| Formula | Symmetry | Method | Remark | Bulk/shear modulus ratio | Longitudinal elastic wave velocity (vl) [km s⁻¹] | Speed of sound (transverse waves) [km s⁻¹] | Mean sound velocity vm [km s⁻¹] | Characteristic Debye temperature Θ [K] | Minimum lattice contribution to the thermal conductivity [W/m-K] |
|---|---|---|---|---|---|---|---|---|---|
| RuMoV2 | P4/mmm, #123 | DFT (r2SCAN) | metallic, and in good metals electrons carry most of the heat | 2.15 | 6.81 | 3.65 | 4.08 | 507 | 1.4 |